First-principles data

According to r²SCAN, the Si_As–V_B center in cubic boron arsenide (most favourable atomic arrangement for each defect charge) (remark: not checked against measurements) has a lowest of the three principal elastic dipole components, charge -1, Fermi level pinned to the VBM (positive = lattice dilation) of -10.5 eV, a median eigenvalue of Pij for q = -1 and EF = Ev (positive = lattice expansion) of -3.2 eV and a largest principal value of the elastic dipole tensor in charge state -1 with the Fermi level at the VBM (positive for lattice expansion) of 5.0 eV.
According to HISS, the Sn_As defect in ZB gallium arsenide (net magnetization 1 μB (q = 0), 0 μB (q = -1)) (remark: this method missed its lab check) has an E(0/−) - E_VBM of 0.30 eV and an E_CBM - E(0/−) of 1.42 eV. As measured, GaAs (F-43m) has a defect level above the valence band of 167 meV, or 0.167 eV (for Sn, acceptor, As site). As measured, GaAs (zincblende, F-43m) has a defect level above the valence band of 167 meV (for Sn, acceptor).
According to r2SCAN+rVV10 on rev-vdW-DF2 geometries, an ordered monolayer of the alcohol C18H38O (R-OH → RO* + H*, R = octadecyl, H* on a surface anion) on clean GaN(10-10) (remark: this kind of calculation missed its lab check) has a molecular areal density of lowest energy per molecule (candidates 2.43, 3.04 and 4.06) of 4.06 molecules/nm².
At the r²SCAN level, C-site P in the core of the 90° C-core Shockley partial in silicon carbide (space group F-43m) (Burgers vector 1/6⟨112⟩, line along ⟨110⟩, glide plane (111), core structure: glide set, with the double-period reconstruction, one defect per 12.3 Å of line) shows a nearest-neighbour distance of P in the bulk, charge state +1 of 2.15 Å and a q_Löwdin(P), bulk, defect charge +1 of -0.09 e.
At the r2SCAN+rVV10//rev-vdW-DF2 level, C2H5 adsorbed on Ir(111) precovered with 4.8 I per nm² (1.03 nm² cell) (remark: the same calculation in rev-vdW-DF2 missed its lab check on clean surfaces) shows a formation energy ΔEf with respect to gaseous CH4 and H2 of 1.28 eV and a change in adsorption energy relative to the clean surface (positive = weaker binding) of 0.51 eV.
According to LAK on r2SCAN geometries, an O atom (bonded to 3 In; 2.69 Å from the defect) at an O vacancy (charge 0; the missing O was bonded to 3 In and 1 Ga; nearest metals Ga at 1.6 Å, In at 1.8 Å, In at 2.6 Å, In at 2.7 Å and Ga at 3.2 Å) in amorphous multicomponent oxide with In, Ga and Zn cations in a mole ratio of 1:4:1 (remark: such values missed their lab check; a learned potential made the glass) has a nuclear quadrupole coupling constant C_Q of ¹⁷O of 4.21 MHz.
At the r2SCAN-D4//ωB97X-D3(BJ) level, the gas-phase dissociative ionization e⁻ + SbH(tBu)2 → SbH(tBu) + tBu⁺ + 2 e⁻ (remark: not checked against measurements) shows a thermodynamic threshold energy at 0 K of 8.50 eV.
According to PBEsol at r2SCAN's lattice, the C_B–V_B center in c-boron nitride (defect charge -2, Cs point symmetry) has a shortest C–N bond length at the defect of 1.391 Å.
At the PBEsol on HSE06 geometries level, the Ag_Zn–Mg_Zn center in wurtzite zinc oxide (charge state +1, total spin 1, approximate point group C1) shows a combined contribution of all silver atoms to the net spin magnetisation of 0.50 electrons, a combined contribution of all magnesium atoms to the net spin magnetisation of 0.00 electrons, a combined contribution of all oxygen atoms to the net spin magnetisation of 1.30 electrons and a combined contribution of all zinc atoms to the net spin magnetisation of 0.20 electrons.
At the LAK on r2SCAN geometries level, an O atom (bonded to 1 In and 2 Ga; 2.78 Å from the defect) at an O vacancy holding two H (charge 0; as two H on metals; the missing O was bonded to 3 In and 1 Ga; nearest metals Ga at 1.9 Å, In at 2.3 Å, In at 2.4 Å, In at 2.8 Å and Zn at 3.3 Å) in amorphous InGaZnO4 of low density (5.53 g/cm³) (remark: such values missed their lab check; a learned potential made the glass; includes a lasting rearrangement of the glass) shows a nuclear quadrupole coupling constant C_Q of ¹⁷O of 5.18 MHz.
At the HSE06 on r2SCAN geometries level, an Mo atom dissolved interstitially in amorphous ZrSiO4 (in the 0 charge state, mean over the most stable site of each cell) (remark: not checked against measurements; a learned potential made the glass) shows an E_sol (ref. free Mo atom) of -1.64 eV.
According to HSE, the Te_Se defect in arsenic selenide (space group C2/m) (4i site, CN = 3 (As), mean d = 2.62 Å) has a d_min(Te–As), q = 0 of 2.68 Å and a Te dopant offset from the lattice site at q = 0 of 0.22 Å.